Computed values

[r2SCAN] (111) orthorhombic YZrGa3 surface (Cmcm, no. 63): specific surface energy = 1.39 J/m²
[r2SCAN+rVV10] (10-10) trigonal Cd3Te2S surface (P3m1, no. 156): specific surface energy = 0.48 J/m²